First-principles data

formula & space group & theory & electronic DOS at the Fermi energy [per eV per atom] \\
\hline
V3Fe & P4/mmm & DFT (r2SCAN) & 0.69 \\
Ni8GeAs2 & C2/m & DFT (r2SCAN) & 0.57 \\
La3Ni2Ge7 & Cmmm & DFT (r2SCAN) & 0.34 \\
Sc2NiAu3 & P4mm & DFT (r2SCAN) & 0.48 \\
NiAl2 & I4/mmm & DFT (r2SCAN) & 0.37 \\
Sc4IrPd2Sn & R-3m & DFT (r2SCAN) & 0.52 \\
Mg2ZrIr3 & Cmmm & DFT (r2SCAN) & 0.25 \\
Ba3LaSb2O9 & P-3m1 & DFT (r2SCAN) & 0.093 \\
LiRu2O4 & Pnma & DFT (r2SCAN) & 0.33 \\
beta-MoB2 & R-3m & DFT (r2SCAN) & 0.30 \\
Yb5Fe4Al17Si6 & P4/mmm & DFT (r2SCAN) & 0.39 \\
MoCr2Ni9 & P4/mmm & DFT (r2SCAN) & 0.86 \\
Y2CuB2 & Cmmm & DFT (r2SCAN) & 0.63 \\
Fe5Co3 & R-3m & DFT (r2SCAN) & 0.24 \\
V2MoGe & P42/mmc & DFT (r2SCAN) & 0.39 \\
Ba2Pt6SiSb & C2/m & DFT (r2SCAN) & 0.35 \\
YCu4Zn & F-43m & DFT (r2SCAN) & 0.43 \\
Ag5Ga & C2/m & DFT (r2SCAN) & 0.28 \\
inverse perovskite Sc3InN & - & DFT (r2SCAN) & 0.47 \\
Pd8SnAs2 & C2/m & DFT (r2SCAN) & 0.42 \\
Mn2Ni9Ir & P4/mmm & DFT (r2SCAN) & 0.64 \\
Sc3Ni5Ga6 & Pmmn & DFT (r2SCAN) & 0.55 \\
NbRh3Al2 & P4/mmm & DFT (r2SCAN) & 0.31 \\
V2MoRh & Cmcm & DFT (r2SCAN) & 0.82 \\
CaCuIn4 & Cmcm & DFT (r2SCAN) & 0.28 \\
Sc2PdB6 & Pbam & DFT (r2SCAN) & 0.30 \\
TaZn2 & Fd-3m & DFT (r2SCAN) & 0.38 \\
Mg5In4 & I4/mmm & DFT (r2SCAN) & 0.39 \\
Zr3SnB & Cmcm & DFT (r2SCAN) & 0.52 \\
ScFe4Si2 & Pnnm & DFT (r2SCAN) & 0.49 \\
V2CrPtN & P4/mmm & DFT (r2SCAN) & 0.69 \\
SrPd8Zn4 & I4/mmm & DFT (r2SCAN) & 0.32 \\